Computed values

- hydroxylated α-cristobalite SiO2(101) (single silanols, 4.9 OH/nm²), O atom (in C4H12NO3Si; bonded to H and O; donating an H bond to O) of the adsorbed product of the step O-SiMe2(NMe2)* + O3 → O-SiMe(NMe2)(CH2-OOOH)* (earlier: SiMe2(NMe2)2 binds at O-H and loses NMe2 as HNMe2), coverage 0.61 per nm²: r2SCAN ΔSCF on r2SCAN+rVV10 geometries (remark: its lab check passed, but had no case like this; the product may have lower forms) initial-state contribution to the O 1s core-level shift relative to the substrate peak 1.64 eV